Simulation summary

- a C dangling bond (backed by three Si) with added NH2 near the interface of SiO2 on the polar faces of 4H-SiC, 1.0 Å into the 4H-SiC from interface 2, the C face, (000-1), of 4H-SiC against SiO2: HSE06 (remark: one site in one model; the site was built around H, so may be tight; a lower structure may be missing; its depth differs with its charge; not checked against measurements) binding energy (positive if bound) relative to a free NH2 radical, charge +1 before and after 3.17 eV, binding energy (positive if bound) relative to a free NH2 radical, charge 0 before and after 2.38 eV, binding energy (positive if bound) relative to a free NH2 radical (Fermi level at the VBM of 4H-SiC) 2.98 eV, binding energy (positive if bound) relative to a free NH2 radical (Fermi level at mid-gap of 4H-SiC) 2.38 eV, binding energy (positive if bound) relative to a free NH2 radical (Fermi level at the CBM of 4H-SiC) 1.02 eV